[r²SCAN] S5Sc7Si (space group Cmcm): bulk modulus = 100 GPa
[r2SCAN+rVV10] Ca2SSe (10-13) (space group P63/mmc): surface energy γ = 0.92 J/m2
[r²SCAN] K3Co12Ge2As34 (space group C2/m) (remark: the magnetic order is undecided): maximum magnetic moment on an individual atom = 0.13 Bohr magnetons, magnetisation μ0M = 0.01 T, absolute spin polarisation at the Fermi level = 47 %
[r²SCAN] bcc Au (111): surface energy γ = 0.99 J/m2; vs expt.: Au (Fm-3m): mean surface energy = 1.41 J/m² (at melting point, in vacuum, zero creep)
[r²SCAN] O6STe (space group C2/m): theoretical density = 3.95 g/cm^3, formation energy ΔEcp relative to the most competing phases = 42 meV/atom, cohesive energy = 3.78 eV atom⁻¹
[r²SCAN] HfTi12 (space group P-6), spin-restricted: theoretical density = 5.51 g/cm^3, cohesive energy = 4.80 eV atom⁻¹, electronic density of states at the Fermi level N(EF) = 0.74 per eV per atom
[r2SCAN+rVV10] SnOF2 (space group Cmcm): calculated smallest direct gap = 3.25 eV
[r2SCAN+rVV10] InSe2Tl (10-17) (space group R-3m): surface energy γ = 0.38 J/m2
[r²SCAN] C4INi2Y3 (space group Amm2): bulk modulus = 88 GPa
[r²SCAN] AcPd3 (space group Pm-3m): theoretical density = 11.51 g/cm^3, cohesive energy = 4.71 eV atom⁻¹, electronic density of states at the Fermi level N(EF) = 0.214 per eV per atom
[the study of doping limits (r2SCAN, against HSE06's band edges)] AlCu3O6Sc2 (space group C2/m): p-type pinning energy relative to the VBM = -0.80 eV, n-type doping limit (E_CBM − EF) = 2.18 eV
[HSE06] Mg6VMn3Fe5H30 (space group P1): calculated E_gap = 2.34 eV
[r²SCAN] GeMoNb2 (space group P42/mmc): magnetic moment = 0.00 μB/atom
[r2SCAN+rVV10] Ag2Au21Ba4Cs2 (space group C2/m): formation energy ΔEcp relative to the most competing phases = 41 meV/atom, electronic density of states at the Fermi level N(EF) = 0.44 per eV per atom
[the study of a defect (r2SCAN+rVV10, against HSE06's band edges, with one trapped carrier's self-interaction removed)] Be2Cd3S6Zn (space group I-42d), Na_Cd: formation energy of the defect with the Fermi level at mid-gap, under growth conditions that favour it = 0.24 eV
[r²SCAN] Li3N8O8Zr12 (space group R-3m): magnetic moment = 0.00 μB/atom
[r2SCAN+U] YNi3Ga9 (space group R32): bulk modulus = 111 GPa
[r2SCANh] Ga11In12P23Si2 (space group P3m1): magnetic moment = 0.00 μB/atom
[r2SCAN+U] Mn8O40Si15Ti (space group P-1) (remark: the magnetic order is undecided): maximum magnetic moment on an individual atom = 4.18 Bohr magnetons, magnetisation μ0M = 0.00 T, energy change from FM to the most stable non-FM ordering = -3 meV per magnetic atom
[r2SCAN+rVV10] NbO5V (space group P21/m): shear modulus μ = 43 GPa, modulus of elasticity = 105 GPa
[r²SCAN] BPbTi2 (space group Cmcm): average volume per atom = 17.0 Å^3/atom
[r2SCAN, with a whole hole] N6Si2Sr5 (space group C2/c), element: N, hole: whole: first inflection point of the N K-edge with a full core hole = 397.1 eV, N K-edge first-peak energy with a full core hole = 403.8 eV, X-ray absorption cross section at the first maximum of the nitrogen K edge in the full-core-hole approximation = 1.672 Mb, N K-edge XAS energy at maximum intensity, E_max (FCH) = 403.8 eV
[revTPSS] TbNi3GaB (space group P6/mmm), interstitial C (remark: 4f moments left out): ΔM_tot of the cell on adding one C atom = 0.00 Bohr magnetons
[HSE06] NiO24Ti11 (space group Immm): theoretical density = 4.40 g/cm^3, formation energy ΔEcp relative to the most competing phases = 80 meV/atom